formula  symmetry  method  remark  mixing enthalpy with respect to R-3c Ga<sub>2</sub>C<sub>3</sub>N<sub>6</sub> and R-3c In<sub>2</sub>C<sub>3</sub>N<sub>6</sub> [meV per atom]
InGaC<sub>3</sub>N<sub>6</sub>  R3c  PBE+D4  doubtful: it includes the strain energy of another functional's geometry  7.141